Relaxed structures from a DFT study of In on Hf's site near the interface of amorphous HfO2 on amorphous InGaZnO4

They can include metastable forms and reference structures, such as a clean host or a free molecule. Learned potentials proposed many of the starting structures, and made any amorphous part.

A periodic cell (Ga20Hf39In21O160Zn20, net moment 1 μB), relaxed in r2SCAN:
260
Lattice="11 0 0 0 11 0 0 0 26.3517" pbc="T T T"
O 7.884 1.005 0.064
O 6.048 8.366 0.102
In 1.721 9.28 0.237
O 4.364 5.681 0.435
O 5.17 0.066 0.469
Ga 0.87 4.307 0.716
O 3.437 8.238 0.67
In 9.538 2.128 0.898
O 10.364 5.554 0.86
Zn 5.225 2.001 1.012
O 0.208 7.926 1.119
O 7.616 9.751 1.533
Zn 6.969 7.475 1.599
O 7.17 5.403 1.697
In 4.833 9.549 1.825
O 0.74 10.268 1.843
In 1.875 1.02 1.907
In 9.689 9.543 1.853
O 0.739 2.818 1.982
O 1.831 5.344 1.986
Zn 7.264 0.58 2.064
O 3.645 2.137 2.199
Ga 8.991 5.49 2.218
In 3.633 6.577 2.21
O 8.783 7.435 2.292
O 6.617 2.408 2.365
Ga 0.653 6.752 2.484
O 9.257 0.82 2.632
O 9.214 3.639 2.637
O 5.352 7.733 2.784
O 3.19 10.429 2.837
Zn 2.942 3.751 2.915
Zn 6.182 4.198 2.933
O 1.981 7.814 3.132
O 5.833 10.852 3.388
O 4.487 4.875 3.47
O 10.444 5.914 3.63
Ga 1.595 9.604 3.576
Zn 4.218 0.921 3.72
In 0.09 3.831 3.784
Zn 8.126 2.455 3.862
O 10.325 9.287 3.92
O 1.205 0.634 4.079
O 7.639 6.006 4.54
In 9.106 7.603 4.507
In 10.173 0.381 4.584
O 1.973 4 4.589
In 5.77 7.214 4.767
Ga 6.823 10.401 4.844
O 6.74 3.301 5.023
O 3.653 6.835 4.953
O 7.284 8.674 4.977
O 8.148 0.714 5.215
O 10.16 2.656 5.196
O 3.716 1.749 5.379
O 2.029 9.448 5.431
In 3.621 4.826 5.557
Ga 7.234 4.833 5.902
In 1.988 0.659 6.081
Zn 5.399 2.188 6.068
Ga 2.97 8.031 6.125
O 5.947 0.128 6.31
O 5.609 5.624 6.329
O 9.901 7.545 6.456
O 10.938 10.782 6.485
O 4.733 8.513 6.68
Zn 0.362 8.835 6.768
Ga 10.597 3.1 6.938
Ga 7.708 1.017 7.081
O 0.033 4.811 7.436
O 8.3 4.93 7.404
O 1.793 7.465 7.402
Ga 4.84 10.182 7.455
O 0.968 1.974 7.592
O 3.233 4.513 7.572
Ga 9.719 6.145 7.587
O 6.435 2.286 7.705
Zn 5.536 7.018 7.707
O 3.101 10.755 7.689
O 9.156 2.216 7.765
O 8.438 10.629 8.046
Zn 1.704 5.647 8.096
In 10.373 0.441 8.434
O 7.161 7.344 8.671
O 0.547 9.587 8.818
In 7.771 3.503 8.944
O 5.723 10.46 9.011
Zn 1.98 2.369 9.153
Ga 4.183 4.587 9.232
O 4.452 6.499 9.21
O 10.153 6.747 9.323
In 7.517 9.263 9.274
Ga 2.325 10.066 9.255
Zn 5.481 1.429 9.443
O 3.904 2.74 9.554
O 6.059 4.54 9.979
O 3.595 8.965 9.98
O 2.355 5.449 10.098
Ga 10.826 8.396 10.056
O 2.109 0.562 10.247
O 7.146 2.003 10.308
O 10.076 0.983 10.394
In 6.263 6.662 10.519
Ga 3.093 7.197 10.496
O 9.22 9.117 10.629
O 8.929 4.027 10.66
Ga 9.516 5.767 10.783
O 1.261 2.859 10.92
O 1.34 7.971 11.019
O 6.422 8.824 11.091
Ga 4.854 9.883 11.113
O 5.009 0.699 11.27
In 8.332 0.715 11.393
In 3.371 1.916 11.541
Zn 0.64 0.764 11.565
Ga 1.605 4.515 11.634
O 8.078 6.524 11.623
Zn 6.809 3.394 11.723
O 4.483 6.787 11.828
O 10.926 5.404 11.874
O 3.354 3.962 12.218
In 9.918 3.326 12.528
O 0.325 10.056 12.524
In 8.504 8.526 12.582
Ga 4.404 5.274 12.832
O 4.138 9.431 12.78
O 7.998 2.231 12.913
Ga 1.027 8.416 12.902
O 7.931 10.565 13.036
O 6.079 4.513 13.139
O 10.838 1.633 13.231
O 2.768 1.077 13.311
O 1.929 6.806 13.399
O 10.327 7.652 13.381
O 0.97 4.081 13.541
Zn 5.468 8.328 13.478
Zn 7.538 5.827 13.669
O 9.239 4.773 13.946
O 7.146 7.682 13.876
Zn 10.508 10.825 14.024
Hf 0.106 5.872 14.114
Zn 3.255 10.407 14.17
In 1.64 2.318 14.412
Hf 7.538 1 14.619
O 4.163 5.619 14.645
O 1.818 8.951 14.75
O 5.847 2.263 15.105
Hf 2.938 7.231 15.198
O 4.679 8.275 15.327
O 9.095 10.946 15.379
Hf 5.309 4.162 15.457
O 0.753 0.346 15.581
O 8.676 2.443 15.679
O 7.054 5.205 15.697
O 1.576 5.772 15.739
O 6.21 10.835 15.759
O 3.341 2.93 15.862
O 10.11 6.058 15.956
Hf 8.887 4.442 16.097
O 3.426 10.801 16.078
O 0.509 2.744 16.151
Hf 4.685 1.238 16.542
Hf 10.126 1.214 16.594
Hf 1.31 9.748 16.736
Hf 5.845 9.044 16.758
O 7.516 8.047 16.903
O 2.404 7.854 17.125
O 10.819 8.271 17.13
O 5.328 4.272 17.421
Hf 0.627 6.434 17.397
O 10.894 4.225 17.503
Hf 1.974 3.319 17.551
O 10.498 10.614 17.842
O 5.075 7.401 17.908
O 8.253 4.602 17.962
O 5.968 1.454 18.094
Hf 6.664 6.073 18.135
Hf 9.03 8.719 18.118
O 9.357 1.95 18.32
O 3.552 2.146 18.267
O 2.278 10.239 18.368
O 2.13 5.133 18.514
O 5.121 9.912 18.528
O 7.984 10.359 18.6
O 1.125 2.025 18.778
Hf 3.541 8.479 19.007
Hf 5.281 3.173 19.214
O 10.593 5.963 19.195
O 8.099 7.143 19.159
Hf 9.846 3.74 19.273
Hf 9.659 0.41 19.65
Hf 2.599 0.801 19.709
O 5.824 5.281 19.729
O 1.646 7.721 19.656
Hf 6.332 0.197 19.779
O 9.979 8.766 19.968
O 6.893 2.512 20.232
O 4.606 1.24 20.407
Hf 1.393 5.724 20.358
O 8.651 4.747 20.492
O 0.49 0.103 20.606
O 3.003 9.878 20.628
O 0.443 3.997 20.706
O 4.247 7.556 20.653
O 9.697 2.194 20.769
O 4.141 3.784 20.785
Hf 9.243 6.666 20.841
O 8.123 0.125 20.954
Hf 0.773 9.07 21.036
O 2.293 1.923 21.425
O 5.998 9.851 21.456
Hf 4.67 5.682 21.586
O 0.149 6.927 21.698
Hf 7.616 3.546 21.794
Hf 0.399 2.209 21.872
O 7.929 7.752 21.871
O 2.544 5.873 21.972
Hf 4.152 2.296 22.34
O 6.498 5.161 22.285
Hf 4.18 9.175 22.261
Hf 7.907 9.712 22.407
O 2.062 8.62 22.588
O 10.086 9.485 22.558
O 4.049 0.177 22.845
O 8.912 5.487 22.841
O 6.19 2.409 22.9
O 5.082 7.334 23.089
O 4.149 4.247 23.214
O 8.758 2.8 23.303
O 0.606 0.771 23.445
Hf 1.526 6.895 23.439
O 0.431 3.361 23.517
Hf 7.245 6.655 23.563
O 8.515 0.042 24.016
O 7.251 8.7 24.116
O 3.276 2.075 24.308
Hf 9.691 4.37 24.369
Hf 10.407 10.37 24.369
O 3.948 9.217 24.505
O 6.123 0.258 24.571
Hf 7.32 1.942 24.589
O 0.082 5.981 24.58
O 2.943 6.296 24.693
Hf 4.124 0.192 24.875
O 5.889 5.791 24.895
O 0.609 8.584 24.883
Hf 1.204 2.014 24.999
Hf 3.996 4.304 25.181
O 8.497 6.306 25.236
Hf 4.576 7.374 25.321
O 8.229 3.566 25.631
O 5.564 3.034 25.746
Hf 7.272 9.973 25.788
O 10.791 0.755 25.911
O 10.749 3.287 25.923
Hf 10.153 7.235 25.864
O 9.299 9.207 25.909
O 2.254 3.649 26.01
O 2.374 0.344 26.109
Zn 6.824 4.764 26.266

A periodic cell (Ga20Hf39In21O160Zn20, charge +1), relaxed in r2SCAN:
260
Lattice="11 0 0 0 11 0 0 0 26.3517" pbc="T T T"
O 7.889 0.907 0.06
O 6.032 8.312 0.067
In 1.701 9.227 0.228
O 4.335 5.65 0.42
O 5.165 0.025 0.468
Ga 0.909 4.239 0.747
O 3.429 8.206 0.667
O 10.354 5.457 0.806
In 9.495 2.074 0.912
Zn 5.239 1.959 1.02
O 0.205 7.864 1.108
O 7.609 9.671 1.52
Zn 6.986 7.442 1.573
O 7.176 5.354 1.698
In 4.83 9.508 1.822
In 9.696 9.501 1.842
O 0.756 10.221 1.845
In 1.9 0.973 1.933
O 1.834 5.326 1.992
Zn 7.261 0.504 2.067
O 0.834 2.804 2.053
O 3.676 2.096 2.216
Ga 9.005 5.436 2.201
In 3.636 6.537 2.21
O 8.799 7.382 2.276
O 6.65 2.36 2.365
Ga 0.667 6.731 2.496
O 9.264 0.744 2.61
O 9.236 3.584 2.641
O 5.363 7.69 2.762
Zn 6.166 4.154 2.909
O 3.203 10.39 2.859
Zn 2.935 3.691 2.954
O 1.991 7.787 3.145
O 5.845 10.806 3.398
O 4.483 4.848 3.472
O 10.448 5.876 3.614
Ga 1.598 9.572 3.586
Zn 4.239 0.879 3.735
In 0.102 3.81 3.806
Zn 8.113 2.439 3.87
O 10.329 9.255 3.916
O 1.203 0.605 4.078
O 7.644 5.987 4.544
In 9.109 7.575 4.494
In 10.169 0.354 4.574
O 1.98 3.993 4.631
In 5.785 7.196 4.75
Ga 6.828 10.382 4.868
O 6.736 3.288 5.035
O 3.674 6.844 4.966
O 7.29 8.655 4.988
O 8.147 0.712 5.21
O 10.166 2.637 5.208
O 3.717 1.723 5.379
O 2.02 9.437 5.447
In 3.628 4.837 5.567
Ga 7.232 4.823 5.907
In 1.978 0.66 6.079
Zn 5.387 2.19 6.073
Ga 2.98 8.033 6.141
O 5.959 0.129 6.333
O 5.613 5.623 6.341
O 9.909 7.54 6.447
O 10.93 10.789 6.482
O 4.728 8.535 6.705
Zn 0.364 8.838 6.752
Ga 10.6 3.102 6.942
Ga 7.702 1.042 7.077
O 8.291 4.95 7.417
O 1.795 7.474 7.417
O 0.028 4.812 7.453
Ga 4.829 10.202 7.475
O 0.962 1.977 7.611
O 3.232 4.535 7.588
Ga 9.72 6.152 7.585
O 6.423 2.308 7.715
Zn 5.541 7.034 7.7
O 3.096 10.792 7.698
O 9.146 2.234 7.766
Zn 1.697 5.659 8.093
O 8.427 10.658 8.054
In 10.366 0.457 8.427
O 7.16 7.374 8.674
O 0.541 9.613 8.814
In 7.781 3.525 8.947
O 5.699 10.49 9.047
Zn 1.968 2.395 9.17
Ga 4.179 4.622 9.24
O 4.459 6.524 9.223
O 10.164 6.763 9.324
In 7.515 9.292 9.275
Ga 2.308 10.105 9.256
Zn 5.476 1.481 9.445
O 3.891 2.788 9.584
O 6.058 4.565 10.02
Ga 10.819 8.421 10.042
O 3.584 8.992 9.955
O 2.348 5.495 10.122
O 2.11 0.597 10.266
O 7.146 2.041 10.31
O 10.084 1.015 10.39
In 6.266 6.696 10.511
Ga 3.085 7.242 10.494
O 9.22 9.144 10.629
O 8.934 4.056 10.676
Ga 9.527 5.793 10.782
O 1.256 2.899 10.954
O 1.324 8.022 11.033
O 6.418 8.862 11.098
Ga 4.855 9.949 11.052
O 5.016 0.763 11.283
In 8.342 0.773 11.387
Zn 0.634 0.823 11.576
In 3.366 1.962 11.557
Ga 1.591 4.565 11.646
O 8.085 6.555 11.614
Zn 6.79 3.445 11.717
O 4.481 6.83 11.845
O 10.916 5.427 11.919
O 3.306 4.006 12.287
In 9.9 3.398 12.567
In 8.498 8.577 12.578
O 0.3 10.13 12.556
O 4.109 9.488 12.711
Ga 4.39 5.315 12.841
O 7.978 2.296 12.921
Ga 0.998 8.482 12.899
O 7.974 10.632 13.046
O 6.064 4.553 13.184
O 2.757 1.143 13.328
O 10.815 1.7 13.263
O 1.892 6.869 13.41
O 10.307 7.711 13.412
Zn 5.436 8.343 13.355
Zn 7.527 5.888 13.6
O 0.905 4.128 13.658
O 7.11 7.719 13.828
O 9.191 4.859 13.981
Zn 10.444 10.904 14.019
Zn 3.298 10.47 14.123
Hf 0.084 5.948 14.177
In 1.621 2.366 14.448
Hf 7.525 1.069 14.607
O 4.125 5.659 14.658
O 1.825 9.064 14.726
O 5.825 2.328 15.104
Hf 2.944 7.316 15.155
O 4.681 8.345 15.229
O 9.071 10.981 15.402
Hf 5.289 4.22 15.456
O 0.774 0.619 15.65
O 8.659 2.505 15.688
O 6.179 10.915 15.726
O 6.986 5.312 15.803
O 1.568 5.899 15.768
O 3.266 2.941 15.889
Hf 8.827 4.524 16.098
O 10.114 6.081 16.055
O 3.418 10.854 16.066
O 0.372 2.953 16.412
Hf 10.054 1.236 16.638
Hf 4.719 1.274 16.558
O 7.617 8.353 16.641
Hf 5.844 9.086 16.669
Hf 1.402 9.902 16.676
O 10.912 8.392 17.012
O 2.491 7.958 17.092
O 10.899 4.035 17.319
O 5.283 4.215 17.425
Hf 0.73 6.609 17.441
Hf 2.108 3.319 17.649
O 5.155 7.41 17.82
O 10.497 10.656 17.833
Hf 9.063 8.856 17.912
O 8.268 4.568 17.995
O 6.012 1.442 18.11
Hf 6.603 6.005 18.098
O 3.615 2.118 18.301
O 9.354 1.969 18.372
O 2.305 10.267 18.365
O 2.166 5.146 18.513
O 5.138 9.897 18.501
O 8.017 10.429 18.583
O 1.191 2.021 18.806
O 8.1 7.217 18.896
Hf 3.556 8.487 18.981
O 10.614 5.852 19.051
Hf 5.36 3.15 19.267
Hf 9.816 3.755 19.323
O 1.601 7.69 19.532
Hf 9.643 0.422 19.691
Hf 2.637 0.79 19.737
O 5.81 5.275 19.698
Hf 6.338 0.124 19.774
O 9.98 8.755 19.847
O 6.986 2.613 20.262
O 4.674 1.222 20.428
Hf 1.369 5.702 20.363
O 0.491 0.089 20.603
O 8.72 4.845 20.57
Hf 9.241 6.825 20.553
O 4.207 7.502 20.601
O 3.008 9.841 20.606
O 0.472 3.96 20.688
O 9.703 2.206 20.811
O 4.147 3.746 20.785
O 8.109 0.089 20.969
Hf 0.764 9.051 21.005
O 6.007 9.751 21.416
O 2.324 1.884 21.451
Hf 4.623 5.651 21.586
O 0.094 6.907 21.59
Hf 0.426 2.162 21.897
Hf 7.686 3.578 21.907
O 7.995 7.634 21.856
O 2.498 5.843 21.975
O 6.437 5.145 22.234
Hf 4.17 9.129 22.261
Hf 4.19 2.266 22.362
Hf 7.916 9.624 22.395
O 2.037 8.572 22.535
O 10.108 9.44 22.483
O 4.085 0.124 22.833
O 6.222 2.42 22.93
O 8.704 5.186 23.076
O 5.039 7.286 23.072
O 4.113 4.207 23.218
O 0.63 0.707 23.437
O 8.809 2.629 23.376
Hf 1.478 6.868 23.45
O 0.466 3.29 23.55
Hf 7.213 6.568 23.57
O 8.516 10.919 24.001
O 7.233 8.628 24.07
O 3.309 2.005 24.313
Hf 9.75 4.194 24.439
Hf 10.414 10.3 24.35
O 10.987 5.935 24.505
O 3.912 9.166 24.488
O 6.135 0.188 24.56
Hf 7.314 1.874 24.621
O 2.883 6.28 24.69
Hf 4.141 0.13 24.88
O 5.842 5.71 24.875
O 0.605 8.513 24.856
Hf 1.245 1.904 25.03
Hf 4.023 4.243 25.194
O 8.386 6.36 25.345
Hf 4.54 7.324 25.321
O 5.586 2.974 25.742
O 8.269 3.468 25.72
Hf 7.29 9.889 25.767
O 10.804 0.636 25.889
Hf 10.117 7.16 25.867
O 9.308 9.149 25.898
O 10.808 3.141 25.995
O 2.277 3.586 26.014
O 2.388 0.296 26.114
Zn 6.907 4.782 26.232

A periodic cell (Ga20Hf39In21O160Zn20, charge -1), relaxed in r2SCAN:
260
Lattice="11 0 0 0 11 0 0 0 26.3517" pbc="T T T"
O 7.875 1.038 0.068
O 6.044 8.393 0.114
In 1.724 9.305 0.233
O 4.37 5.704 0.447
O 5.176 0.087 0.471
Ga 0.871 4.336 0.715
O 3.433 8.258 0.679
In 9.532 2.158 0.888
O 10.374 5.59 0.882
Zn 5.232 2.023 1.004
O 0.205 7.957 1.123
O 7.618 9.774 1.541
Zn 6.971 7.493 1.597
O 7.173 5.421 1.697
In 4.838 9.565 1.821
O 0.742 10.292 1.846
In 1.877 1.041 1.897
In 9.691 9.565 1.852
O 0.751 2.845 1.985
O 1.836 5.367 1.989
Zn 7.266 0.602 2.062
O 3.65 2.153 2.193
Ga 8.991 5.512 2.227
In 3.635 6.597 2.218
O 8.781 7.454 2.3
O 6.619 2.426 2.365
Ga 0.647 6.771 2.477
O 9.259 0.854 2.638
O 9.218 3.663 2.637
O 5.356 7.749 2.79
O 3.195 10.447 2.832
Zn 2.938 3.768 2.899
Zn 6.187 4.213 2.925
O 1.976 7.83 3.134
O 5.836 10.867 3.385
O 4.492 4.876 3.466
O 10.449 5.934 3.639
Ga 1.603 9.622 3.571
Zn 4.221 0.94 3.714
In 0.091 3.849 3.786
Zn 8.138 2.462 3.857
O 10.323 9.304 3.918
O 1.214 0.643 4.082
O 7.651 6.01 4.54
In 9.114 7.616 4.512
In 10.183 0.391 4.586
O 1.977 4.008 4.583
In 5.779 7.217 4.767
Ga 6.831 10.406 4.832
O 3.66 6.829 4.935
O 6.754 3.301 5.022
O 7.291 8.68 4.976
O 8.158 0.711 5.215
O 10.165 2.661 5.192
O 3.726 1.761 5.379
O 2.045 9.453 5.424
In 3.634 4.818 5.547
Ga 7.248 4.832 5.9
In 2.005 0.656 6.081
Zn 5.414 2.185 6.067
Ga 2.978 8.025 6.106
O 5.949 0.127 6.295
O 5.62 5.623 6.319
O 9.908 7.542 6.46
O 10.953 10.773 6.483
O 4.745 8.501 6.663
Zn 0.375 8.826 6.775
Ga 10.606 3.093 6.938
Ga 7.721 1.003 7.082
O 0.046 4.806 7.426
O 8.317 4.916 7.399
O 1.806 7.449 7.382
Ga 4.855 10.169 7.442
O 0.983 1.968 7.578
O 3.248 4.498 7.559
Ga 9.729 6.138 7.591
O 6.453 2.273 7.701
Zn 5.548 7.011 7.706
O 3.116 10.738 7.682
O 9.171 2.201 7.764
O 8.455 10.607 8.03
Zn 1.72 5.632 8.092
In 10.387 0.42 8.43
O 7.176 7.325 8.663
O 0.566 9.56 8.817
In 7.782 3.487 8.946
O 5.75 10.445 8.986
Zn 1.992 2.35 9.144
Ga 4.195 4.568 9.224
O 4.463 6.484 9.196
Ga 2.345 10.042 9.25
O 10.173 6.728 9.324
In 7.532 9.245 9.268
Zn 5.498 1.401 9.44
O 3.922 2.716 9.536
O 6.071 4.523 9.956
O 3.617 8.947 9.981
O 2.376 5.417 10.081
Ga 10.847 8.378 10.072
O 2.115 0.54 10.232
O 7.16 1.978 10.306
O 10.093 0.955 10.384
In 6.277 6.64 10.52
Ga 3.111 7.171 10.49
O 9.231 9.093 10.618
O 8.949 3.999 10.656
Ga 9.532 5.74 10.782
O 1.287 2.835 10.906
O 1.368 7.933 11.015
O 6.436 8.804 11.079
Ga 4.865 9.848 11.139
O 5.014 0.666 11.256
In 8.355 0.69 11.396
In 3.381 1.895 11.525
Zn 0.655 0.704 11.563
Ga 1.619 4.49 11.629
O 8.093 6.501 11.611
Zn 6.825 3.367 11.728
O 4.492 6.758 11.809
O 10.95 5.386 11.859
O 3.37 3.937 12.212
In 9.934 3.284 12.54
O 0.323 9.989 12.494
In 8.516 8.49 12.575
Ga 4.413 5.257 12.831
O 4.162 9.397 12.8
O 8.007 2.2 12.905
Ga 1.054 8.368 12.913
O 7.967 10.532 13.033
O 6.09 4.499 13.115
O 10.839 1.566 13.201
O 2.778 1.014 13.276
O 1.951 6.746 13.4
O 10.342 7.611 13.365
O 0.973 4.03 13.514
Zn 5.478 8.306 13.536
Zn 7.555 5.785 13.711
O 9.261 4.73 13.94
O 7.159 7.647 13.87
Zn 10.468 10.746 14.001
Hf 0.119 5.831 14.098
Zn 3.245 10.354 14.193
In 1.67 2.264 14.368
Hf 7.553 0.991 14.634
O 4.197 5.622 14.637
O 1.843 8.872 14.747
O 5.893 2.264 15.119
Hf 2.936 7.182 15.241
O 4.672 8.261 15.363
O 9.07 10.928 15.399
O 0.674 0.111 15.538
Hf 5.315 4.152 15.473
O 8.725 2.431 15.658
O 7.086 5.17 15.686
O 1.566 5.715 15.749
O 3.427 2.964 15.838
O 6.203 10.828 15.755
O 10.085 6.067 15.901
O 0.645 2.556 16.085
Hf 8.93 4.413 16.136
O 3.423 10.816 16.067
Hf 4.668 1.257 16.527
Hf 10.18 1.194 16.567
Hf 5.832 9.063 16.785
Hf 1.261 9.662 16.767
O 7.492 8.042 16.941
O 2.385 7.822 17.154
O 10.767 8.223 17.172
O 5.337 4.324 17.437
Hf 0.532 6.34 17.398
Hf 1.885 3.327 17.496
O 10.825 4.279 17.514
O 5.056 7.423 17.94
O 10.488 10.603 17.871
O 8.232 4.629 17.981
O 5.936 1.481 18.09
O 3.506 2.173 18.244
Hf 6.659 6.099 18.155
Hf 9.011 8.731 18.163
O 9.372 1.965 18.293
O 2.254 10.258 18.367
O 2.064 5.146 18.517
O 5.102 9.939 18.542
O 7.952 10.382 18.612
O 1.085 2.08 18.809
Hf 3.523 8.505 19.02
Hf 5.233 3.197 19.199
Hf 9.857 3.787 19.247
O 8.082 7.165 19.202
O 10.577 6.064 19.291
Hf 9.645 0.445 19.637
Hf 2.571 0.834 19.691
O 1.658 7.775 19.72
Hf 6.318 0.234 19.779
O 5.81 5.304 19.752
O 9.961 8.824 20.007
O 6.854 2.523 20.216
O 4.575 1.275 20.399
Hf 1.379 5.766 20.363
O 8.65 4.769 20.514
O 0.475 0.148 20.619
O 2.995 9.922 20.639
O 0.428 4.04 20.737
O 4.252 7.596 20.674
O 9.677 2.227 20.758
O 4.121 3.816 20.79
Hf 9.248 6.684 20.882
O 8.108 0.166 20.96
Hf 0.767 9.112 21.055
O 2.28 1.949 21.429
O 5.986 9.894 21.465
Hf 4.671 5.71 21.591
Hf 7.595 3.555 21.758
O 0.151 6.981 21.752
Hf 0.382 2.241 21.851
O 7.907 7.796 21.882
O 2.545 5.913 21.982
Hf 4.133 2.323 22.332
O 6.506 5.185 22.297
Hf 4.172 9.206 22.259
Hf 7.898 9.752 22.406
O 2.064 8.666 22.614
O 10.07 9.522 22.584
O 4.039 0.209 22.851
O 6.176 2.424 22.896
O 8.932 5.57 22.861
O 5.083 7.366 23.103
O 4.149 4.274 23.218
O 8.741 2.85 23.284
Hf 1.526 6.932 23.44
O 0.593 0.803 23.452
O 0.415 3.386 23.518
Hf 7.243 6.695 23.567
O 8.508 0.09 24.026
O 7.248 8.741 24.13
O 3.265 2.107 24.311
Hf 9.693 4.4 24.353
Hf 10.398 10.407 24.376
O 3.948 9.249 24.521
O 6.118 0.29 24.573
Hf 7.314 1.973 24.575
O 0.088 6.007 24.602
O 2.946 6.32 24.706
Hf 4.12 0.225 24.873
O 5.886 5.82 24.9
O 0.601 8.618 24.892
Hf 1.196 2.051 24.992
Hf 3.997 4.335 25.182
O 8.486 6.341 25.261
Hf 4.573 7.401 25.321
O 8.235 3.59 25.623
O 5.566 3.061 25.744
Hf 7.265 10.008 25.793
O 10.789 0.798 25.926
O 10.746 3.33 25.926
Hf 10.15 7.263 25.868
O 9.295 9.243 25.92
O 2.256 3.678 26.013
O 2.373 0.369 26.113
Zn 6.835 4.797 26.257
